Calculated properties

| Formula | Case | Functional | Remark | Result |
|---|---|---|---|---|
| fluorine-on-oxygen substitutional defect in InGaZnO4 (amorphous, 270 K/ps cooling) | fourfold oxygen site, bonds before substitution 1.88 and 1.91 Å to Ga, 2.09 Å to Zn and 2.28 Å to In, εF at the CBM, ½F2 and ½O2 as references | DFT (r2SCAN) | a learned potential made the glass; not checked against measurements; one site in one model; may include the glass's own relaxation; the ion has left its site, so it's more like an interstitial near a neutral vacancy; includes a lasting rearrangement of the glass | formation energy in charge state -1 0.82 eV |
| CH3CHC(O)CCHCHC/Ir(111) adsorption system | - | optB88-vdW//rev-vdW-DF2 | the same calculation in rev-vdW-DF2 missed its lab check | energy of formation from CH4(g), H2O(g) and H2(g) 6.71 eV |
| O vacancy near the interface between monoclinic HfO2(001) and amorphous SiO2, HfO2 on top | 3.5 Å into the amorphous SiO2 from interface 2, at a site bonded to 2 Si, Fermi level at the VBM of monoclinic HfO2, against O2 molecules | HISS | one site in one model; includes a wider rearrangement of the stack; not checked against measurements | defect formation energy in charge state +2 0.18 eV |
| O vacancy in amorphous In–Ga–O with a cation ratio In:Ga of 3:1 | average over 5 sites with 2 In + 1 Ga around the O site, EF at the CBM, relative to ½O2 | hybrid DFT (HSE06) | a learned potential made the glass; not checked against measurements; some of its traps are shallow in r2SCAN, and may ionise in a larger cell | formation energy in charge state 0 3.63 eV |
| interstitial oxygen in amorphous indium gallium zinc oxide (In:Ga:Zn = 1:2:1) | mean over sites, EF = Ec, versus ½O2 | HISS | a learned potential made the glass; not checked against measurements, and a related check on crystals missed | formation energy in charge state 0 0.85 eV; formation energy in charge state -2 -2.25 eV |
| cyclo[C(CH3)N(CH3)SiHN(CH3)] adsorbed on Co(0001) | - | RPBE//rev-vdW-DF2 | the same calculation in rev-vdW-DF2 missed its lab check | formation energy with CH4(g), NH3(g), SiH4(g) and H2(g) as reference species 5.22 eV |
| Al(CH3)2Cl2 adsorbed on Al/Co-terminated CoAl(110) | - | rev-vdW-DF2 | this method missed its lab check; a bond is so stretched that an adsorbate may be little more than its pieces; a pose with a barely broken bond is lower; some starts fell apart, so it may be short-lived | reaction energy to form it from solid aluminum and gaseous CH4, HCl and H2 -3.08 eV |
| interstitial O in non-crystalline Ga2O3 | site that forms a peroxide in charge state 0, with O–Ga bond lengths of 1.88 and 2.15 Å for one O and 1.98 and 2.08 Å for the other, EF at the CBM, referenced to ½O2 | DD-PBE0 | a learned potential made the glass; not checked against measurements, and a related check on crystals missed; one site in one model | formation energy in charge state 0 0.96 eV; formation energy in charge state -2 -3.73 eV |
| AlHCl on Al-terminated γ-TiAl(110) | - | r²SCAN+rVV10//rev-vdW-DF2 | the same calculation in rev-vdW-DF2 missed its lab check; some starts fell apart, so it may be short-lived; the slab's lower magnetic state isn't used | formation energy from bulk Al and gaseous HCl -2.15 eV |
| CHCNCH/Ru(10-11) adsorption system | - | optB88-vdW//rev-vdW-DF2 | the same calculation in rev-vdW-DF2 missed its lab check | energy of formation from CH4(g), NH3(g) and H2(g) 3.54 eV |
| CH3CNCH2* on Al/Rh-terminated RhAl(110) | - | r²SCAN+rVV10//rev-vdW-DF2 | the same calculation in rev-vdW-DF2 missed its lab check | energy of formation from CH4(g), NH3(g) and H2(g) 3.87 eV |
| adsorbed RuH2 on Al-terminated RuAl(100) | - | r²SCAN+rVV10//rev-vdW-DF2 | the same calculation in rev-vdW-DF2 missed its lab check | formation energy from bulk Ru and gaseous H2 0.13 eV |